Computed values

| Compound | Case | Method | Remark | Minimum bond distance r_min(Hf–C) [angstrom] | max. Hf-C bond distance [angstrom] | Hf–O(surf) bond length [angstrom] | z coordinate relative to the highest non-hydrogen atom of the slab without adsorbate [angstrom] |
|---|---|---|---|---|---|---|---|
| Ru(0001), with a quarter layer of O in hcp hollows (2×2) | Hf atom (in C11H13Hf; bonded to 11 C, and to O of the surface) of reacted HfCp2Me2 (split into C11H13Hf (on O) and CH3 (on Ru)), coverage 0.99 per nm² | r2SCAN+rVV10 | other products may be lower | 2.27 | 2.56 | 2.08 | 2.1 |